DFT results

We ran DFT-r2SCAN on an In atom (bonded to 6 O; 3.40 Å from the defect) at interstitial H (charge -1; as H on metal; nearest metals In at 1.8 Å, In at 2.0 Å, In at 3.3 Å, Zn at 3.4 Å and Ga at 3.4 Å) in low-density non-crystalline InGaZnO4 (mass density 5.53 g/cm³) (remark: not checked against measurements; a learned potential made the glass; usually not the lowest form at this charge; without the cell's charged background, about 0.2 eV higher per unit of positive charge; with the core hole its sign may differ) and found that its initial-state indium 1s core-electron binding energy minus its mean value in the film without defects is -0.21 eV and its In 1s binding energy shift in the initial-state approximation, relative to the same atom without the defect is -0.08 eV.